Calculated properties

DFT (r2SCAN) run on BaTi12S16 (space group Cm, #8) finished: ħω_p = 1.96 eV, root mean square (RMS) electron velocity on the Fermi surface = 2.43 ×10⁵ m/s, ρ0 × λ = 35.7 ×10⁻¹⁶ Ω m², min. plasma freq. = 1.79 eV, largest principal value of ωp = 2.21 eV, ρλ along the most favorable axis = 28.9 ×10⁻¹⁶ Ω m²
DFT (r2SCAN) run on V3NiAl (space group P21/m) finished: ħω_p = 1.74 eV, root mean square (RMS) electron velocity on the Fermi surface = 1.77 ×10⁵ m/s, ρ0 × λ = 30.5 ×10⁻¹⁶ Ω m², min. plasma freq. = 1.12 eV, largest principal value of ωp = 2.13 eV, ρλ along the most favorable axis = 21.7 ×10⁻¹⁶ Ω m²